Simulation summary

PBEsol ΔSCF on r²SCAN+rVV10 geometries predicts that a Si atom (bonded to 3 H and N) of intact adsorbed SiH3(NiPr2) on pristine β-Si3N4(0001) (coverage = 0.67/nm2) (remark: its lab check passed, but had no case like this; the surface is metastable, as it has a lower form; at best metastable, as a reacted form is lower) has a Si 2p3/2 core-level binding energy (CLBE, from the surface's pre-adsorption vacuum level, aligned to one measured peak) of 107.47 eV and an EB(Si 2p3/2) − EB(substrate Si 2p3/2) of 0.75 eV.

PBEsol ΔSCF on r²SCAN+rVV10 geometries gives a surface Si atom (bonded to 3 Si, and to F of the adsorbate; 2.0 Å below the adsorbate-free surface's top heavy atom) beside reacted F2 (split into CH3F (with CH3 from the slab, with no bond to the surface) and F (on Si)) on fully CH3-functionalized Si(111), one CH3 per top-layer atom (coverage = 0.87/nm2) (remark: other products may be lower) a Si 2p3/2 core-level binding energy (CLBE, from the surface's pre-adsorption vacuum level, aligned to one measured peak) of 104.24 eV and an EB(Si 2p3/2) − EB(substrate Si 2p3/2) of 1.03 eV.

PBEsol ΔSCF on r²SCAN+rVV10 geometries predicts that a surface Si atom (bonded to Si and 2 Ge, and to O of the adsorbate; 2.1 Å below the adsorbate-free surface's top heavy atom) beside reacted MoO2Cl2 (turned into Cl3MoO2 (with Cl from the slab, on Si)) on Si0.5Ge0.5(100)-(2×1), with one Cl on each dimer atom (coverage 0.82 per nm²) (remark: its lab check passed, but had no case like this; one random arrangement of the alloy; other products may be lower) has a Si 2p3/2 core-level binding energy (CLBE, from the surface's pre-adsorption vacuum level, aligned to one measured peak) of 106.01 eV and an EB(Si 2p3/2) − EB(substrate Si 2p3/2) of 0.64 eV.

PBEsol ΔSCF on r²SCAN+rVV10 geometries gives a Si atom (bonded to 2 N and 2 C) of intact adsorbed SiMe2(NMe2)2 on (001) facet of monoclinic-phase HfO2, fluorinated to 7.6 bridging F per nm² (coverage = 0.95/nm2) (remark: its lab check passed, but had no case like this; one of several forms of this termination; the surface is metastable, as it has a lower form) a Si 2p3/2 core-level binding energy (CLBE, from the surface's pre-adsorption vacuum level, aligned to one measured peak) of 106.60 eV.